Simulation summary

crystal & space group & system & method & remark & result \\
\hline
amorphous In-Ga oxide (In:Ga = 1:2) & - & O atom (bonded to 1 In and 2 Ga at 1.85 to 2.16 Å) (the higher in coupling of 2 such), defect-free, quenched sample 6 & LAK on r2SCAN geometries & such values missed their lab check; a learned potential made the glass & ¹⁷O C_Q 4.31 MHz \\
zinc blende BeO doped with 41.7% Mg on the cation sites & - & stress-free, one quasi-random Be28Mg20O48 cell & r2SCAN+rVV10 & not checked against measurements & energy referenced to the wurtzite polymorph 36.7 meV per formula unit \\
clean wurtzite ZnO(10-10) & - & surface O atom (bonded to 3 Zn, and to Zr of the adsorbate; 0.1 Å below the adsorbate-free surface's top heavy atom) beside the adsorbed product of the step Zr(NMe2)4 → Zr(NMe2)3* + NMe2*, coverage 0.75 per nm² & r2SCAN on r2SCAN+rVV10 geometries & the product may have lower forms & net Bader charge of the oxygen atom in the ground state -1.29 e; O Bader charge (core-hole state, incl. hole charge) -0.82 e \\
amorphous 3:2:1 indium-gallium-zinc oxide & - & Zn atom (bonded to 4 O; 2.92 Å from the defect) at an O vacancy holding one H (charge +1; as H on metal; the missing O was bonded to 2 In, 1 Ga and 1 Zn; nearest metals In at 2.0 Å, In at 2.1 Å, Ga at 2.7 Å, Zn at 2.9 Å and Zn at 3.0 Å) & r²SCAN & not checked against measurements; a learned potential made the glass; without the cell's charged background, about 0.2 eV higher per unit of positive charge; with the core hole its sign may differ & initial-state zinc 1s core-electron binding energy minus its mean value in the film without defects 0.01 eV; initial-state ΔBE(Zn 1s) vs. the same atom without the defect 0.15 eV \\
perfect crystal of C11b MoSi2 & - & pulled normal to (101) at 0 K with the lateral lattice held and no shear, in its smallest cell, which allows no slip, tension positive & GGA-PBEsol & - & σ$_{nn}$(ε = 30%) 40.9 GPa \\
amorphous HfO$_2$ surface with 6.7 OH groups per nm² & - & band of the bend of OH bonded to two Hf (the 5th highest in wavenumber of 7 such; 2 modes per cell) at the reacting site after the step O-HfCl3* + H2O → O-HfCl2(OH)* + HCl (earlier: HfCl4 binds at O-H and loses Cl as HCl), 1.2 nm² cell & r2SCAN+rVV10 & such values missed their lab check in r2SCAN+rVV10; one small patch, and a learned potential made the glass; the product may have lower forms & harmonic wavenumber of the lowest mode in the band 719 cm⁻¹; maximum harmonic wavenumber among the band's modes 748 cm⁻¹; harmonic frequency (E ⊥ surface) 741 cm⁻¹; IR frequency in the harmonic approximation, with the E-field along the surface 747 cm⁻¹ \\
α-cristobalite SiO2(101) with 4.9 single silanols per nm² & - & band of the O-H stretch of OH bonded to Si (one mode per cell) at the reacting site after the step O-Ru(C5H5)* + H2O → O-Ru(OH)* + CpH (earlier: RuCp2 binds at O-H and loses Cp as CpH), 1.6 nm² cell & GGA-PBEsol & such values missed their lab check in r2SCAN+rVV10; the product may have lower forms & harmonic frequency ω 3702 cm⁻¹ \\
a shorted capacitor of wurtzite Al0.67Sc0.33N (0001) between Ti-ended TiN(111) electrodes & - & 8 cation planes thick, ordered alloy with zigzag chains of the rarer cation, rock-salt TiN strained to fit the film, abrupt single-domain model, with 1/3 H added for each outermost cation at its top interface, at the bottom electrode & LDA on r2SCAN+rVV10 geometries & the same calculation in r2SCAN+rVV10 missed its lab check; the electrode is strained by up to 5.6%; includes any change in the interface's bonding & electron barrier change ΔΦ$_n$ upon polarization switching (away from the electrode minus toward it) -0.95 eV \\
the gas-phase ligand exchange PtH2(CH3)Cp + SiH4 → PtH3Cp + SiH3CH3 & - & - & ωB97X-D3(BJ) & - & Pt-H distance (new bond, first product) 1.55 Å; MBO of the newly formed Pt–H bond in product 1 0.88; charge on Pt in the first product from Hirshfeld population analysis 0.25 e; length of the new silicon–carbon bond in the second reaction product 1.87 Å; BO_Mayer(Si–C) of the new bond in product 2 1.10; q(Si) (Hirshfeld, second product) 0.31 e \\
m-ZrO$_2$ & - & nearest-neighbor La$_{\mathrm{Zr}}$–Ti$_{\mathrm{Zr}}$ pair, charge 0, spin 1/2, about C1 symmetry, nucleus: La with 7 O at 2.24 to 2.50 Å, part of the defect, 4.49 Å from the atom with the most spin & HSE & a lower, rearranged state exists & net spin within the atom's Voronoi cell 0.009 electrons; N$_s$↑ − N$_s$↓ in the atom's PAW sphere 0.001 electrons; p-orbital spin population in the atom's PAW sphere 0.005 electrons; d contribution to the site's PAW-sphere spin magnetisation 0.001 electrons; f-projected spin magnetization within the atom's PAW sphere 0.001 electrons \\
SiO$_2$ on a 4H-SiC(11-20) substrate & - & Si atom (bonded to 3 O at 1.61 to 1.65 Å and 1 C at 1.82 Å; 1.3 Å from the defect's centre; 0.4 Å into the amorphous SiO2 from the interface) at a Si vacancy (charge -2; 0.7 Å into the 4H-SiC from the interface) in a stack & HSE06 ΔSCF & atoms' shifts narrowly missed their lab check; one small model of the interface; atoms move off their sites; not converged with the cell's size; the frozen core made Si's shifts 12% too large in test molecules; includes this model's interface dipole & ΔE$_B$(Si 2p) relative to the mean E$_B$ inside the 4H-SiC without the defect 0.41 eV \\
monoclinic ordered Sc$_{0.125}$Al$_{0.875}$N & #8 & Pd$_{\mathrm{Al}}$ center, an ordered alloy, on the 2a site with 4 N neighbours at a mean 1.91 Å & HSE & - & highest stable charge q 2 e; lowest stable charge state q -3 e \\
amorphous Ga-Zn oxide (Ga:Zn = 5:1) & - & Ga atom (neighbours O at 1.86, 1.90, 1.99, 2.11, 2.22 and 2.22 Å; nearest metal Ga at 2.89 Å; 5.14 Å from the defect) at an O vacancy holding one H (charge 0; as H on metal; the missing O was bonded to 3 Ga; nearest metals Ga at 2.0 Å, Ga at 2.0 Å, Ga at 2.1 Å, Ga at 3.2 Å and Ga at 3.4 Å) & LAK on r2SCAN geometries & not checked against measurements; a learned potential made the glass; it may ionize in a larger cell; the isotropic part lacks core polarization; this form is never the stable one in HSE06 & isotropic ⁶⁹Ga hyperfine interaction A$_{iso}$ 177 MHz; principal hyperfine parameter A$_{ii}$(⁶⁹Ga), smallest by absolute value 173 MHz; principal ⁶⁹Ga HFCC (middle in magnitude) 173 MHz; largest-magnitude principal value of the ⁶⁹Ga hyperfine tensor 184 MHz \\
amorphous In-Ga-Zn oxide (In:Ga:Zn = 1:4:1) & - & Zn atom (bonded to 4 O; 2.86 Å from the defect) at an O vacancy holding one H (charge +1; as H on metal; the missing O was bonded to 1 In, 2 Ga and 1 Zn; nearest metals Ga at 1.8 Å, In at 2.3 Å, Ga at 2.8 Å, Zn at 2.9 Å and Zn at 3.2 Å) & r²SCAN & not checked against measurements; a learned potential made the glass; without the cell's charged background, about 0.2 eV higher per unit of positive charge; with the core hole its sign may differ & initial-state zinc 1s core-electron binding energy minus its mean value in the film without defects 0.53 eV; initial-state ΔBE(Zn 1s) vs. the same atom without the defect 0.91 eV \\
amorphous gallium-zinc oxide (1:2 Ga:Zn) & - & O atom (bonded to 4 Zn; to 1 Ga and 3 Zn without the defect; 3.96 Å from the defect) at interstitial H (charge -1; as a hydroxyl; nearest metals Ga at 2.3 Å, Ga at 2.5 Å, Ga at 2.5 Å, Zn at 3.0 Å and Zn at 3.5 Å) & LAK on r2SCAN geometries & such values missed their lab check; a learned potential made the glass; metals trap two of the electrons, and in HSE06 such forms are almost never as stable as charge +1 & ¹⁷O C_Q -0.79 MHz \\
a Ga dangling bond (backed by two As and one O) near the interface of Al2O3 on cation-terminated In0.5Ga0.5As(001) & - & 0.5 Å into the In0.5Ga0.5As from interface 1, the upper cation-terminated (001) face of In0.5Ga0.5As against Al2O3, total charge 0, reaction: Ga-H + HF → Ga-F + H2 & r²SCAN & one path at one site in one model; not checked against measurements & ΔE‡ (forward) 0.36 eV; E$_{TS}$ − E$_{FS}$ 0.96 eV; reaction energy, ΔE -0.59 eV \\